r2SCAN meta-GGA run on Zr₃TiO₈ in No. 121 finished: polaron effective mass mp* (holes) = 4.9 m_0
r2SCAN meta-GGA run on NiPt₃Al₄ in No. 146 finished: electric field gradient (EFG) Vzz at platinum nuclei = -1.48 ×10²¹ V/m², asymmetry parameter η of the Pt EFG tensor = 0.35
r2SCAN meta-GGA run on HfNiIrPt in No. 47 finished: electric field gradient (EFG) Vzz at hafnium nuclei = -6.99 ×10²¹ V/m², magnitude of e²qQ/h at the Hf site = 570 MHz, highest nuclear quadrupole resonance frequency of hafnium = 116 MHz
r2SCAN+rVV10 with HSE06 band edges run on Bi(HSeO3)(SeO3) in Cc, Pb on Bi's site, in the growth that favours it most finished: defect formation energy at the valence band maximum (q = +1) = 0.15 eV
r2SCAN+rVV10 with HSE06 band edges run on hexagonal aluminum diboride (0001)/orthorhombic lead chloride (001) interface (remark: this method failed a lab check: a barrier's change between two metals on one substrate) finished: electron Schottky barrier = 2.77 eV
r2SCAN with HSE06 band edges run on NaBaP₃O₉ in No. 19, Ba on the Na site finished: charge-state transition level (+1/-1) referenced to the VBM = 5.24 eV, charge-state transition level (+1/-1) under the CBM = 2.22 eV
r2SCAN meta-GGA run on CePtSi₂ in No. 63 finished: electric field gradient (EFG) Vzz at platinum nuclei = -2.84 ×10²¹ V/m², asymmetry parameter η of the Pt EFG tensor = 0.82
r2SCAN with spin–orbit coupling run on ZrMnCo₂Ir₂Al₂ in No. 115 finished: orbital magnetic moment of manganese with spins along c = 0.048 μ_B, orbital magnetic moment of cobalt with spins along c = 0.017 μ_B, orbital magnetic moment of iridium with spins along c = -0.018 μ_B, zirconium orbital moment m_orb for S ∥ a = -0.008 μ_B, manganese orbital moment m_orb for S ∥ a = 0.050 μ_B